DFT results

We ran ωB97X-D3(BJ) on an intermediate of the gas-phase ligand exchange Mo(CH2CHCH2)4 + AlH3 → MoH(CH2CHCH2)3 + AlH2(CH2CHCH2) (singlet, with both the old and the new bonds) and found that its Al-C distance (bond that the reaction forms) is 2.01 Å and its Al-C Mayer bond order (bond that the reaction forms) is 0.94.
When the first-order saddle point on the gas-phase ligand-exchange pathway from AlH2(C2H5) + SiH4 to AlH3 + SiH3CH2CH3 (reaction path with 2S+1 = 1) is calculated with ωB97X-D3(BJ), the Al-C distance (breaking bond) is 2.09 Å, the Al-C Mayer bond order (breaking bond) is 0.57, the Si-H distance (breaking bond) is 1.70 Å, the Si-H Mayer bond order (breaking bond) is 0.44, the Al-H distance (forming bond) is 1.66 Å and the Al-H Mayer bond order (forming bond) is 0.46.
We ran ωB97X-D3(BJ) on the gas-phase insertion Al(CH3)2Cl + GeH2 → Al(GeH2CH3)(CH3)Cl and found that its Al-C distance (reacting bond in the first reactant) is 1.94 Å, its Al-C Mayer bond order (reacting bond in the first reactant) is 1.10 and its Hirshfeld charge on the Al in the first reactant is 0.58 e.
We ran ωB97X-D3(BJ) on the reactant complex of the gas-phase protolysis Al(C2H5)2I + HI → Al(C2H5)I2 + C2H6 (singlet) and found that its Al-C distance (bond that the reaction breaks) is 1.95 Å, its Al-C Mayer bond order (bond that the reaction breaks) is 1.06, its H-I distance (bond that the reaction breaks) is 1.61 Å, its H-I Mayer bond order (bond that the reaction breaks) is 0.96, its Al-I distance (bond that the reaction forms) is 2.91 Å and its Al-I Mayer bond order (bond that the reaction forms) is 0.34.
When an intermediate of the gas-phase ligand exchange Mo(CH2CHCH2)Cp(CO)2 + AlI3 → MoCpI(CO)2 + Al(CH2CHCH2)I2 (singlet state, old and new bonds both present) is calculated with ωB97X-D3(BJ), the Al-C distance (bond that the reaction forms) is 1.99 Å and the Al-C Mayer bond order (bond that the reaction forms) is 0.97.
When an intermediate of the gas-phase ligand exchange Ir(cod)Cp + AlH3 → IrH(cod) + AlH2Cp (singlet, with both the old and the new bonds; cod: 1,5-cyclooctadiene) is calculated with ωB97X-D3(BJ), the Al-C distance (bond that the reaction forms) is 1.98 Å and the Al-C Mayer bond order (bond that the reaction forms) is 1.16.
We ran ωB97X-D3(BJ) on the reactant complex of the gas-phase protolysis Al(CH3CH(CH3)O)(CH3)(NH2) + NH3 → Al(CH3CH(CH3)O)(NH2)2 + CH4 (singlet) and found that its Al-C distance (bond that the reaction breaks) is 1.96 Å, its Al-C Mayer bond order (bond that the reaction breaks) is 1.08, its H-N distance (bond that the reaction breaks) is 1.01 Å, its H-N Mayer bond order (bond that the reaction breaks) is 0.96, its Al-N distance (bond that the reaction forms) is 2.05 Å and its Al-N Mayer bond order (bond that the reaction forms) is 0.53.